DFT (r2SCAN) run on InScY2N4 (P4/mmm, tetragonal) finished: a-axis length = 4.764 angstrom, lattice constant c = 4.741 angstrom, calculated density = 6.074 g/cc, nearest-neighbor distance averaged over all atoms = 2.371 angstrom, minimum distance from In to its nearest neighbors = 2.371 angstrom, d_max from In to its first coordination shell = 2.382 angstrom
DFT (PBEsol) run on HfAuCu (P4/nmm), on the lattice of HfPdCu finished: density of states within about 0.2 eV of the Fermi energy = 0.448 states/eV per atom, polarization-averaged intraband plasma energy = 2.941 eV, ħω_p,ab = 3.335 eV, c-axis Drude plasma frequency = 1.924 eV, orientation-averaged ρλ product = 22.84 10⁻¹⁶ Ω m², ab-plane ρ × λ = 17.94 10⁻¹⁶ Ω m²